1. CsBeCl3 (space group Pnma): the learned potential PET-MAD energy of the lowest competing structure found relative to the crystal (both relaxed with a machine-learned potential only) -9 meV per atom